{"compound": "orthorhombic calcium titanium nitride (CaTiN2)", "space_group": "Pmmn, No. 59", "system": "(100) slab, 5.4 Å thick", "method": "LDA", "electron affinity [eV]": 2.39}